DFT results

| crystal | space group | functional | V/N [Å³ per atom] |
|---|---|---|---|
| ordered AlIn₀.₅Ga₀.₅O₃ | #187 | DFT-LDA | 11 |